Calculated properties

pristine Mo(110), TaCl5 adsorbed on a full inhibitor layer of butanethiol (bound by BuSH → C4H9S* + ½ H2; 5.9 per nm²), less one molecule per cell,, 1.54 nm² supercell by r2SCAN+rVV10 (remark: not checked against measurements; the adsorbed precursor is ionized, so this holds only at about one per cell) → energy change on adsorption of the intact molecule (negative if bound) -0.76 eV
organosilicate glass (SiCOH) with 25% of its bridges as Si-CH2-Si (Si32C16O48H32 model), reaction Si-C + H2O → Si-OH + H-C of one molecule with one Si-C bond, attack on Si bonded to 2 O and 2 C, cleaving one 1.87 Å bond to C that carries 2 H and 2 Si, at 107°, 111° and 116° to that bond, site chosen for low product energy by r2SCAN+rVV10 (remark: this method missed its lab check on reaction energies; the glass is a bond-switching model) → product-state energy with the free molecule plus empty glass as the zero of energy (negative = more stable) -1.22 eV
unsupported (110) thin film of polar orthorhombic HfO2 (space group Pmn21) with a thickness of 5 metal-atom layers, indexed with a = 3.4 Å, b = 5.1 Å, c = 3.8 Å, 2 × (O → 2 F) per 47 Å² surface cell on each side by r2SCAN+rVV10 (remark: not checked against measurements) → interlayer spacing between cation layers 1 and 2 (numbered from the surface, averaged over both faces) 2.852 Å, interlayer spacing between cation layers 2 and 3 (numbered from the surface, averaged over both faces) 2.845 Å
gaseous MoOClI, name: chloroiodooxomolybdenum by B2GP-PLYP-D3(BJ)//ωB97X-D3(BJ) (remark: not checked against measurements; probably a little low, as the bonds to iodine come out too short) → vertical first electron affinity 2.03 eV, vertical detachment energy of the anion 2.17 eV
a-Si3N4 surface bearing 4.3 NH2 groups and 4.3 NH groups per nm², MoCl5 adsorbed on a full inhibitor layer of octylphosphonic acid (bound by OctPO3H2 + NH2* → PC8H18O3* + NH3; 4.3 per nm²), 1.16 nm² supercell by transition-state theory on optB88-vdW//r2SCAN+rVV10 (remark: not checked against measurements; one patch of a glass that a learned potential made; the slab has a lower form; with estimated vibrations) → log10 k_des (k_des in s⁻¹) for desorption of the intact molecule at 250 °C 11.0, log10 k_des (k_des in s⁻¹) for desorption of the intact molecule at 400 °C 12.2, log10 k_des (k_des in s⁻¹) for desorption of the intact molecule at 550 °C 13.0
wurtzite AlN (P63mc), Cd on Al's site by r²SCAN → unpaired-electron count n_unp at a net charge of 0 1, unpaired-electron count n_unp at a net charge of -1 0.0
amorphous Al2O3 with 7.2 F atoms/nm², surface Al atom (bonded to 4 O and F, and to Cl of the adsorbate; 1.7 Å below the adsorbate-free surface's top heavy atom) beside intact adsorbed ZrCl4, adsorbed at an areal density of 0.90/nm² by PBEsol ΔSCF on r2SCAN+rVV10 geometries (remark: its lab check passed, but had no case like this; one small patch, and a learned potential made the glass; the surface is metastable, as it has a lower form; a bond of the surface opens) → Al 2p3/2 relative binding energy (substrate line set to zero) 0.37 eV
hydroxylated monoclinic ZrO2(001) with 7.5 bridging OH/nm², reaction O-H* + Zr(NMe2)4 → O-Zr(NMe2)3* + HNMe2 (first ligand exchange), 1.07 nm² surface cell by rev-vdW-DF2//r2SCAN+rVV10 (remark: r2SCAN+rVV10 missed its lab check on barriers; includes a rearrangement after desorption; no saddle was found; other bonds change too; the barrier from the intact adsorbed state is unknown) → ΔE‡_overall, largest rise from any state to a subsequent one, desorption step included 0.09 eV
SiI3N(C(CH3)(NCH(CH3)2))(CH(CH3)2) adsorbed on Co/Si-terminated CoSi(100) by rev-vdW-DF2 (remark: this method missed its lab check on binding energies; an adsorbate has partly split; a lower, chelated state may have been missed) → harmonic-oscillator adsorption free energy at 10 Pa, 200 °C -1.03 eV, harmonic-oscillator adsorption free energy at 10 Pa, 300 °C -0.73 eV, harmonic-oscillator adsorption free energy at 10 Pa, 400 °C -0.43 eV
C_S in free-standing monolayer 1T-SnS2 by r2SCAN+rVV10 (remark: a lower bound, as the guest's own compounds aren't counted; not checked against measurements) → neutral formation energy, Sn-rich, with C from graphite 4.37 eV, neutral formation energy, S-rich, with C from graphite 5.06 eV
Al3Sc (Pm-3m), manganese on a scandium site at a coherent twin boundary (CTB) on (111) by r²SCAN → magnetic moment of the manganese atom on the lattice site closest to the fault 3.55 Bohr magnetons, magnetic moment of the manganese atom at a site remote from the fault plane 3.48 Bohr magnetons
the gas-phase dissociative electron attachment e⁻ + SiMe2(SiH3) → SiMe(SiH3)⁻ + CH3 by r2SCAN-D4//ωB97X-D3(BJ) (remark: not checked against measurements) → reaction threshold energy from thermochemistry at 0 K 1.42 eV
amorphous In-Zn oxide (In:Zn = 2:1), In atom (bonded to 5 O; 3.65 Å from the defect) at interstitial H (charge +1; as a hydroxyl; nearest metals Zn at 2.7 Å, In at 2.7 Å, In at 2.9 Å, Zn at 3.0 Å and In at 3.2 Å) by LAK on r2SCAN geometries (remark: such values missed their lab check, which had only other elements; a learned potential made the glass) → ¹¹⁵In quadrupolar coupling constant C_Q 205 MHz
Mg-for-Ga substitution with extra H near the interface of a-SiO2 capping a-InGaZnO4 (model 2), a-InGaZnO4 side of interface 1, d = 3.9 Å by r²SCAN (remark: one site in one model; the glass itself may hold the carrier; the same calculation in HSE06 missed its lab check) → (+2/0) charge transition level above the VBM of amorphous InGaZnO4 0.08 eV
isolated neutral Br–Cs atom pair, unrestricted formalism, lowest electronic state obtained by scalar-relativistic r2SCAN → number of unpaired electrons (nα − nβ) at r = 0.8 Å 2, number of unpaired electrons (nα − nβ) at r = 0.9 Å 2, number of unpaired electrons (nα − nβ) at r = 1 Å 2, number of unpaired electrons (nα − nβ) at r = 1.1 Å 2, number of unpaired electrons (nα − nβ) at r = 1.2 Å 2, number of unpaired electrons (nα − nβ) at r = 1.3 Å 2
gaseous W(NtBu)⁺, quartet, cation of: (tert-butylimido)tungsten by ωB97X-D3(BJ) → zero point energy (ZPE) 3.463 eV
polar orthorhombic (Pca21) Hf0.5Zr0.5O2 with La on 3.12% of the cation sites and Ta on 3.12% of the cation sites, stress-free, one quasi-random Hf15Zr15LaTaO64 cell by r2SCAN+rVV10 → mean La charge state from Bader partitioning, positive for electron loss 2.15 e, mean Hf charge state from Bader partitioning, positive for electron loss 2.73 e, mean Zr charge state from Bader partitioning, positive for electron loss 2.69 e, mean Ta charge state from Bader partitioning, positive for electron loss 3.04 e, mean O charge state from Bader partitioning, positive for electron loss -1.35 e
OH on Se's site in free-standing monolayer PdSe2 (pentagonal) by HSE (remark: such values missed their lab check) → (0/+1) thermodynamic transition level above the valence band edge 0.29 eV, (0/+1) thermodynamic transition level below the conduction band edge 1.92 eV, defect level ε(+1/0) with respect to the vacuum level -5.68 eV, (-1/0) thermodynamic transition level above the valence band edge 1.37 eV, (-1/0) thermodynamic transition level below the conduction band edge 0.84 eV, defect level ε(0/-1) with respect to the vacuum level -4.61 eV
gaseous SiBr2I2⁺, doublet, rearranged, cation of: dibromodiiodosilane by ωB97X-D3(BJ) → shortest Si–Br distance 2.136 Å, shortest Si–I distance 2.439 Å
Ru(C2H5)F4* dissociation into RuF4* and C2H5* on Ru(0001) by RPBE//rev-vdW-DF2 (remark: this method puts whole depositions too far uphill) → energy change of the surface reaction, each species adsorbed on its own 0.00 eV
Ruddlesden-Popper Sr2TiO4 with 2 Sr replaced by Ca per 4 formula units, lowest-energy config. found, stress = 0, SG Cm by DD-PBE0 on r2SCAN+rVV10 geometries (remark: not checked against measurements; its symmetry isn't settled) → computed energy gap 3.79 eV
α-cristobalite-type SiO2(101) with a surface fluorine concentration of 4.9 × 10¹⁸ atoms m⁻², surface Si atom (bonded to 4 O; 2.9 Å below the surface's top heavy atom; one of 4 alike) by r2SCAN ΔSCF on r2SCAN+rVV10 geometries (remark: its lab check passed, but had no case like this) → silicon 2p3/2 ionisation energy referred to the vacuum level and calibrated against one measured line 109.77 eV
Ti2GaN MAX phase, geometry optimized at the r²SCAN level by r2SCAN with spin–orbit coupling → a-axis ρ₀λ figure of merit in the constant-mean-free-path approximation 16.1 ×10⁻¹⁶ Ω m², resistivity–mean free path product for transport along c, constant-λ approximation 14.2 ×10⁻¹⁶ Ω m², ratio λ/⟨σ⟩ of mean free path to direction-averaged conductivity (constant λ) 15.4 ×10⁻¹⁶ Ω m²
the gas-phase dissociative ionization e⁻ + Si(iPr)Cl3 → Si(iPr)Cl2 + Cl⁺ + 2 e⁻ by B2GP-PLYP-D3(BJ)//ωB97X-D3(BJ) (remark: not checked against measurements) → reaction threshold energy from thermochemistry at 0 K 17.62 eV